Calculations on Sn3Ag12Sb (Pmm2) with r2SCAN yield a ΔEf of 0.02 eV per atom. With PBE+D3(BJ), we obtain for InLiH2F2 (R3m) an electron band mass of 0.53 m₀.